1. tetragonal TaHfWC3 in I4mm: PET-OMat-S (machine-learned potential) lowest optical phonon at the zone centre (negative if imaginary) 104.4 cm⁻¹
2. Sc5Al2P7 in C2/m: SevenNet-l3i5 (machine-learned potential) lowest optical phonon at the zone centre (negative if imaginary) -25.71 cm⁻¹
3. trigonal ordered In0.25Ga0.75Se in P3m1: PBE+D3(BJ) lowest optical phonon at the zone centre (negative if imaginary) 20.11 cm⁻¹
4. trigonal ScBN2 in P3m1: PBE (remark: doubtful) lowest optical phonon at the zone centre (negative if imaginary) 29.51 cm⁻¹
5. rhombohedral Na2HCl in R-3m: PBE lowest optical phonon at the zone centre (negative if imaginary) 122.0 cm⁻¹, mean electronic relative permittivity 2.763, long-wavelength refractive index (mean over directions) 1.662
6. Li2AuGa in F-43m, at 5 GPa: r²SCAN+SOC lowest optical phonon at the zone centre (negative if imaginary) 152.4 cm⁻¹
7. Zn4Te3S in P-43m, -1.6% biaxial strain in the (001) plane: PBEsol lowest optical phonon at the zone centre (negative if imaginary) 52.03 cm⁻¹
8. tetragonal LiZnPS4 in I-4, (001)-plane biaxial strain: -1.5%: PBEsol lowest optical phonon at the zone centre (negative if imaginary) 80.61 cm⁻¹, mean electronic relative permittivity 5.076, long-wavelength refractive index (mean over directions) 2.253, birefringence (extraordinary less ordinary index) 0.034
9. Sb2Se2Te in R-3m: MACE-MPA-0+D3(BJ) (machine-learned potential) lowest optical phonon at the zone centre (negative if imaginary) 61.17 cm⁻¹
10. trigonal ordered InAs0.5Sb0.5 in P3m1, under 3 GPa: optB88-vdW lowest optical phonon at the zone centre (negative if imaginary) 21.05 cm⁻¹
11. Sr3MgHF7 in Amm2: SevenNet-0 (machine-learned potential) lowest optical phonon at the zone centre (negative if imaginary) -123.0 cm⁻¹
12. hexagonal CoPtAl6 in P-6m2: PET-OMat-S (machine-learned potential) lowest optical phonon at the zone centre (negative if imaginary) -74.33 cm⁻¹